Calculated properties

Task: estimate the PBEsol result for a random distribution of Cu on the Si sublattice of nickel disilicide in Fm-3m (18% of Si sites, equivalent to 12.1 per 100 total lattice sites).
Answer: typical distance from Cu to the nearest Cu 2.75 Å, typical distance from Cu to the nearest Ni 2.39 Å, typical distance from Cu to the nearest Si 2.55 Å, typical distance from Ni to the nearest Ni 3.64 Å, typical distance from Ni to the nearest Si 2.26 Å and typical distance from Si to the nearest Si 2.66 Å